wz-AlN with B on 16.7% of all cation sites, added plane by plane to adjacent (0001) layers, stress-free, Al40B8N48 cell by r2SCAN+rVV10 → c-axis longitudinal speed of sound under open-circuit conditions 11.56 km s⁻¹
wurtzite GaN doped with 50% Sc on the cation sites, (0001) film at +1% biaxial strain, one quasi-random Ga24Sc24N48 cell by DFT-PBEsol (remark: not checked against measurements) → c-axis longitudinal speed of sound under open-circuit conditions 6.35 km s⁻¹
wurtzite AlN with 8.33% In and 8.33% Lu on the cation sublattice, stress-free, one quasi-random Al40In4Lu4N48 cell by DFT-PBEsol → c-axis longitudinal speed of sound under open-circuit conditions 8.61 km s⁻¹
wurtzite AlN with 16.7% Be and 16.7% Ge on the cation sublattice, stress-free, one quasi-random Al32Be8Ge8N48 cell by DFT (LDA) → c-axis longitudinal speed of sound under open-circuit conditions 10.20 km s⁻¹
wurtzite GaN with 25% Mg and 12.5% Nb on the cation sublattice, stress-free, one quasi-random Ga30Mg12Nb6N48 cell by DFT-HSE06 (remark: not checked against measurements) → c-axis longitudinal speed of sound under open-circuit conditions 7.24 km s⁻¹
wurtzite GaN, (0001) film at +3% biaxial strain by DFT-PBEsol (remark: not checked against measurements) → c-axis longitudinal speed of sound under open-circuit conditions 7.58 km s⁻¹
wurtzite AlN with B on 16.7% of the cation sites, stress-free, one quasi-random Al40B8N48 cell by DFT (LDA) → c-axis longitudinal speed of sound under open-circuit conditions 11.17 km s⁻¹
wurtzite GaN with In on 25% of the cation sites, stress-free, one quasi-random Ga36In12N48 cell by DFT-HSE06 (remark: not checked against measurements) → c-axis longitudinal speed of sound under open-circuit conditions 7.43 km s⁻¹
wurtzite GaN doped with 4.17% B on the cation sites, (0001) film at +3% biaxial strain, one quasi-random Ga46B2N48 cell by DFT-PBEsol (remark: not checked against measurements) → c-axis longitudinal speed of sound under open-circuit conditions 7.72 km s⁻¹
wurtzite AlN with 16.7% In and 16.7% Gd on the cation sublattice, stress-free, one quasi-random Al32In8Gd8N48 cell by DFT-r2SCAN → c-axis longitudinal speed of sound under open-circuit conditions 7.60 km s⁻¹
wurtzite AlN doped with 25% Y on the cation sites, stress-free, one quasi-random Al36Y12N48 cell by DFT-PBEsol → c-axis longitudinal speed of sound under open-circuit conditions 8.39 km s⁻¹
wurtzite AlN with Gd on 16.7% of the cation sites, (0001) film at -3% biaxial strain, one quasi-random Al40Gd8N48 cell by DFT (LDA) (remark: not checked against measurements) → c-axis longitudinal speed of sound under open-circuit conditions 8.68 km s⁻¹
wurtzite Al0.67Sc0.33N doped with 2.08% Y on the cation sites, stress-free, one quasi-random Al31Sc16YN48 cell by DFT-PBEsol → c-axis longitudinal speed of sound under open-circuit conditions 8.34 km s⁻¹
Ca,O-codoped wurtzite AlN with 2.08% of the cation sites occupied by Ca and 2.08% of the anion sites by O, stress-free, one quasi-random Al47CaN47O cell by DFT-PBEsol → c-axis longitudinal speed of sound under open-circuit conditions 10.62 km s⁻¹
wurtzite Al0.67Sc0.33N doped with 2.08% Lu on the cation sites, stress-free, one quasi-random Al31Sc16LuN48 cell by DFT (LDA) → c-axis longitudinal speed of sound under open-circuit conditions 8.23 km s⁻¹
wurtzite AlN with 12.5% Zn and 12.5% Zr on the cation sublattice, stress-free, one quasi-random Al36Zn6Zr6N48 cell by DFT-HSE06 → c-axis longitudinal speed of sound under open-circuit conditions 8.75 km s⁻¹